DFT results

Within r²SCAN+rVV10, KAc2US6 (space group R3) is found to have a V$_{zz}$(K) of 1.28 ×10²¹ V/m², an electric field gradient asymmetry η at the potassium nucleus of 0.00, a magnitude of the K quadrupole coupling constant of 1.87 MHz and a max. NQR freq. (K) of 0.933 MHz.
Sc5Co4Ir (space group P4/mmm) was studied in r2SCAN, where its Sc 3d partial density of states at the Fermi level per eV per Sc atom equals 0.20, its Co 3d partial density of states at the Fermi level per eV per Co atom equals 0.11 and its Ir 5d partial density of states at the Fermi level per eV per Ir atom equals 0.081.
Within r2SCAN, NiRhPd (space group No. 107) is found to have a mean atoms-in-molecules (AIM) charge on Ni of 0.26 e, a mean atoms-in-molecules (AIM) charge on Rh of -0.08 e and a mean atoms-in-molecules (AIM) charge on Pd of -0.18 e.
rutile NiF2 (space group P42/mnm) was studied in r²SCAN+U, where its effective hole mass parallel to the ab plane equals 3.0 mₑ and its m*$_{h}$,∥c equals 1.8 mₑ.
Ca$_{2}$In$_{6}$Ga (space group No. 65) was studied in r2SCAN, where its magnitude of the Ga quadrupole coupling constant equals 1.88 MHz and its max. NQR freq. (Ga) equals 0.967 MHz.
Within r²SCAN+rVV10, MnHf$_{3}$Te$_{8}$ (space group No. 166) is found to have an on-site magnetic moment m_Mn of 3.87 μB.
Y$_{4}$InGe$_{3}$ (space group No. 25) was studied in r2SCAN, where its volume-specific absorption cross-section σ$_{abs}$/V of a small sphere in H₂O (400–700 nm) equals 13 μm²/μm³ and its volume-specific absorption cross-section σ$_{abs}$/V of a small sphere in H₂O (700–1350 nm) equals 8.2 μm²/μm³.
Ca$_{2}$MgBr$_{6}$ (space group No. 12) was studied in r²SCAN+rVV10, where its calculated direct band gap equals 4.85 eV.
Within r2SCAN, Ba(OH)F (space group No. 31) is found to have an E_above_hull of 60 meV/atom, an atomization energy per atom of 4.74 eV per atom and a crystal density of 4.12 g/cc.
Within r2SCAN, Ru$_{2}$MoAl (space group No. 123) is found to have a V$_{zz}$(Ru) of 2.73 ×10²¹ V/m², an electric field gradient asymmetry η at the ruthenium nucleus of 0.00, a magnitude of the Ru quadrupole coupling constant of 30.4 MHz, a max. NQR freq. (Ru) of 9.11 MHz, a V$_{zz}$(Mo) of 4.74 ×10²¹ V/m² and an electric field gradient asymmetry η at the molybdenum nucleus of 0.00.
Mo5Cr3 (space group Cmmm) was studied in r2SCAN, where its spectral position of the reflectivity minimum equals 440 nm and its R$_{min}$ at the reflectivity dip equals 59 %.
UNiZn (space group P-62m) was studied in r2SCAN, where its mean atoms-in-molecules (AIM) charge on U equals 1.14 e, its mean atoms-in-molecules (AIM) charge on Ni equals -0.91 e and its mean atoms-in-molecules (AIM) charge on Zn equals -0.23 e.